Q: What does HSE give for rhombohedral GaAlAsSb (space group No. 160)?
A: The electron band mass is 0.08 m0.

Task: estimate the WC result for tetragonal Sc5SiS4 (space group No. 87).
Answer: electronic density of states near the Fermi level (within about 0.2 eV) 0.440 states/eV per atom